Calculated properties

crystal & case & functional & remark & Δ$_{r}$G(25 °C) [kJ/mol] \\
\hline
the aqueous reaction H3PO4 + In(OH)2(SbH2)(H2O) → P(O)(OH)2(OIn(OH)2(H2O)) + SbH3 & undissociated molecules at 1 mol/L in pure water, no explicit solvent & r²SCAN-D4/SMD//B3LYP-D4 & checked against only a few measurements & 11.3 \\
aqueous-phase reaction between HF and Si(OH)$_{2}$(NH$_{2}$)$_{2}$ forming NH$_{3}$ and SiF(OH)$_{2}$(NH$_{2}$) & 1 M undissociated species in pure water, implicit solvent only & ωB97M-V/C-PCM//B3LYP-D4 & checked against only a few measurements & -88.7 \\
aqueous reaction CH6O6Si4 (SMILES C[Si]12O[SiH]3O[SiH](O[SiH](O3)O1)O2) + H3PO4 → CH9O10PSi4 (SMILES C[Si]1(OP(=O)(O)O)O[SiH]2O[SiH](O)O[SiH](O2)O1) & 1 M undissociated species in pure water, implicit solvent only & LC-ωPBE-D3(BJ)/SMD//B3LYP-D4 & checked against only a few measurements & -51.2 \\
H$_{3}$PO$_{4}$ + InCl$_{2}$(SbH$_{2}$)(H$_{2}$O) = P(O)(OH)$_{2}$(OInCl$_{2}$(H$_{2}$O)) + SbH$_{3}$ (aqueous, forward reaction) & 1 M undissociated species in pure water, implicit solvent only & ωB97M-V/C-PCM//B3LYP-D4 & checked against only a few measurements & 25.0 \\